4H-carborundum, Si_{C}-Cl_{C} pair, 4H polytype, charge +1, Cs symmetry, local vibrational mode: the highest of 3, in a phonon gap; r2SCAN meta-GGA (remark: the structure may be metastable in r2SCAN); proportion of the vibrational mode's kinetic energy localised on the silicon of the defect 0.46; fractional contribution to the mode kinetic energy from one Si neighbor 2.12 Å from the defect's Si 0.14; fractional contribution to the mode's kinetic energy from one Si neighbor 2.14 Å from the defect Si (top contributor of 2 such neighbors) 0.11; mode KE fraction on a Si neighbor at 2.14 Å from the defect Si (lower value of 2 such neighbors) 0.05; fractional contribution to the mode kinetic energy from one Si neighbor 2.16 Å from the defect's Si 0.04; vibration angle of the defect's Si atom with respect to the c-axis 65 deg
α-quartz SiO2 in P3221, C on Si's site next to interstitial K, charge +1, C1 symmetry, local vibrational mode: the 4th highest of 4, in a phonon gap; r2SCAN meta-GGA (remark: may depend on the cell's size and k-points); proportion of the vibrational mode's kinetic energy carried by an O neighbour 1.36 Å away from the C of the defect (greater share of 2 such neighbours) 0.27; proportion of the vibrational mode's kinetic energy carried by an O neighbour 1.43 Å away from the C of the defect (greater share of 2 such neighbours) 0.22; fraction of the mode's kinetic energy on an O atom 1.43 Å from the defect's C (smaller fraction of 2 such atoms) 0.11; proportion of the vibrational mode's kinetic energy localised on the carbon of the defect 0.10; squared amplitude of the normalized mass-weighted eigenvector on a nearby Si atom (larger value of 2 such atoms) 0.10; fraction of the mode's kinetic energy on a nearby Si atom (smaller contribution of 2 such atoms) 0.09
diamond cubic Si in Fd-3m, B on Si's site next to Te on Si's site, charge 0, Cs but nearly C3v symmetry, local vibrational mode: the highest of 2; r2SCAN meta-GGA; proportion of the vibrational mode's kinetic energy localised on the boron of the defect 0.79; higher of the kinetic energy distribution (KED) fractions for the 2 silicon atoms 2.07 Å from the defect's boron 0.10; squared amplitude of the normalised mass-weighted eigenvector on a Si atom 2.07 Å from the defect B, smaller of 2 such values 0.10; displacement angle θ relative to ⟨110⟩ (defect B) 1 deg